Computed values

Compound	Theory	Result
Fm-3m CaS(100) on P-3m1 MgAl2C2(0001)	r2SCAN+rVV10	work of separation 0.658 J m⁻²; shortest distance across the interface 2.50 Å; interface dipole potential -0.897 eV
LuPS4 in bilayer form	r2SCAN+rVV10	normal interface stiffness (Knn) 38.4 GPa/nm; shear stiffness Ks 14.0 GPa/nm; van der Waals gap (nucleus to nucleus) 1.72 Å
Ge(110) with a tetragonal PbTiO3(100) overlayer, coincidence cell 3	r2SCAN+rVV10 with HSE06 band edges	valence band offset ΔEv (positive if lower in Ge) -2.22 eV; conduction band offset ΔEc (positive if lower in Ge) -0.0382 eV
Im-3m Na(110) on Pm-3m Pd3Sn(100), fit 3	r2SCAN+rVV10	work of separation 1.76 J m⁻²; shortest distance across the interface 2.82 Å; contact potential -2.02 eV